Simulation summary

Compound & Symmetry & Case & Method & Result & experiment \\
\hline
orthorhombic CaVO3 & - & - & r2SCAN+U & density 4.29 g/cm³; energy above competing phases -3 meV/atom & density = 4.291 g/cm³ (perovskite type, X-ray cell volume) \\
HfNbFe4Sn2 & P4/mmm & - & r2SCAN & magnetic moment 0.00 μB/atom & - \\
Sr5CoP4 & Cmc2_1 & - & r2SCAN & largest atomic moment 1.97 μB; magnetisation 0.00 T; size of the spin polarisation at Fermi level 0.00 %; lead of parallel spins over the best other order -21 meV per magnetic atom & - \\
HfMo2Mn & R-3m & - & r2SCAN & density 10.61 g/cm³; energy above competing phases 84 meV/atom; cohesive energy 5.26 eV/atom; states at Fermi level 0.74 per eV per atom & - \\
CuAl2SiTe6 & P3 & - & r2SCAN+rVV10 & volume 29.0 Å³/atom & - \\
Mn3Ni24Si5 & Pm-3m & (111) surface plane & r2SCAN & surface energy 2.02 J/m2 & - \\
SrO & Pm-3m & - & r2SCANh & formation energy -2.59 eV/atom & SrO (Fm-3m): formation enthalpy = -589.9 kJ/mol (298 K) \\
AlNbO3 & P-6m2 & - & r2SCAN & volume 10.2 Å³/atom & - \\